{"formula": "Zr2RuGe2 (zirconium ruthenium germanide)", "sg": "No. 127", "case": "-0.5% uniaxial strain along [110]", "xc": "HSE06", "average DOS within approximately ±0.2 eV of the Fermi level [states/eV per atom]": 0.232, "strain energy per atom [meV per atom]": 0.398, "applied uniaxial stress (σ > 0 for tension) [GPa]": -1.447}
{"formula": "Cd2Mg4Se3Te3", "sg": "No. 156", "xc": "PBEsol", "hole effective mass (harmonic mean over directions) [m_e]": 0.337, "arithmetic mean of the Voigt and Reuss shear moduli [GPa]": 13.52, "Hill-averaged Young's modulus [GPa]": 36.67, "single-crystal elastic constant C11 [GPa]": 64.93, "single-crystal elastic constant C12 [GPa]": 33.35}
{"formula": "A15 V3Pd", "sg": "Pm-3n", "case": "+1.5% uniaxial strain along [111]", "xc": "r2SCAN+D3(BJ)+SOC", "average DOS within approximately ±0.2 eV of the Fermi level [states/eV per atom]": 1.483, "strain energy per atom [meV per atom]": 1.758, "applied uniaxial stress (σ > 0 for tension) [GPa]": 2.830}
{"formula": "intermetallic Co2PtIr2Al3", "sg": "No. 25", "xc": "LDA", "remark": "doubtful: it includes the strain energy of another functional's geometry", "ΔH_f [eV atom⁻¹]": -0.49}
{"formula": "BaPbHfNbO6", "sg": "No. 131", "xc": "r²SCAN", "average volume per atom [Å³ per atom]": 13.9}
{"formula": "Al2PAs", "sg": "No. 160", "case": "-1.6% biaxial strain in the (10-10) plane", "xc": "GW (G0W0 from r2SCAN)", "calculated minimum direct energy gap [eV]": 3.042}
{"formula": "intermetallic VAgZn6", "sg": "No. 123", "xc": "r²SCAN", "average volume per atom [Å³ per atom]": 14.3}
{"formula": "Sn4S6SeTe", "sg": "No. 160", "xc": "PET-OMat-S (machine-learned potential)", "B_0 [GPa]": 35}
{"formula": "MgMn3SeSTe2", "sg": "No. 8", "xc": "PBEsol+DMFT", "largest long-lived d-shell local moment in the paramagnetic state [Bohr magnetons]": 4.823, "instantaneous d-shell moment (maximum over sites) [Bohr magnetons]": 4.841}
{"formula": "Tl2O2ClBr", "sg": "Pmm2", "xc": "QSGW", "calculated VBM–CBM gap [eV]": 2.60}
{"formula": "Sc2O (scandium oxide)", "sg": "No. 164", "xc": "WC", "average DOS within approximately ±0.2 eV of the Fermi level [states/eV per atom]": 0.972, "average v_F [10⁵ m/s]": 2.411}
{"formula": "rock-salt ScN", "sg": "Fm-3m", "case": "-0.5% biaxial strain in the (001) plane", "xc": "LDA", "average DOS within approximately ±0.2 eV of the Fermi level [states/eV per atom]": 0.030}
{"formula": "Sr2HfBiO6 (strontium hafnium bismuth oxide)", "sg": "No. 14", "xc": "SevenNet-l3i5 (machine-learned potential)", "average volume per atom [Å³ per atom]": 14.9}
{"formula": "Zr2V2CN3", "sg": "No. 65", "xc": "vdW-DF3-opt1", "calculated VBM–CBM gap [eV]": 0.00}
{"formula": "intermetallic Mg3Au2Zn", "sg": "No. 65", "case": "-2% uniaxial strain along [010]", "xc": "r²SCAN", "average volume per atom [Å³ per atom]": 17.2}
{"formula": "Ti5V2", "sg": "I4/mmm", "xc": "r²SCAN", "volumetric mass density [g/cm^3]": 4.986, "average nearest-neighbour interatomic distance [Å]": 2.728, "unit-cell edge length a [Å]": 3.030, "cell length c [Å]": 24.76, "mean first-shell distance at the Ti site [Å]": 2.923}
{"formula": "SbAgSe2", "sg": "R-3m", "xc": "WC", "average DOS within approximately ±0.2 eV of the Fermi level [states/eV per atom]": 0.092}
{"formula": "VTiTaO6 (vanadium titanium tantalum oxide)", "sg": "No. 102", "xc": "PBEsol", "ΔH_f [eV atom⁻¹]": -2.84}
{"formula": "intermetallic PtLi", "sg": "No. 59", "xc": "SCAN+rVV10", "ΔH_f [eV atom⁻¹]": -0.49}
{"formula": "intermetallic Ir2CoAl2", "sg": "No. 139", "xc": "PBEsol", "magnetization M [Bohr magnetons per atom]": 0.43}
{"formula": "Rb2LiInH6", "sg": "Fm-3m", "xc": "r²SCAN", "ΔH_f [eV atom⁻¹]": -0.21}
{"formula": "pyrochlore Sc2Si2O7", "xc": "SCAN", "hole effective mass (harmonic mean over directions) [m_e]": 1.409}
{"formula": "LaClAt2", "sg": "R3m", "xc": "WC", "hole effective mass (harmonic mean over directions) [m_e]": 0.537}
{"formula": "Ni4CoCu3O8 (nickel cobalt copper oxide)", "sg": "No. 166", "xc": "CHGNet 0.3.0 (machine-learned potential)", "remark": "without LO-TO splitting", "highest Γ-point phonon frequency [1/cm]": 556}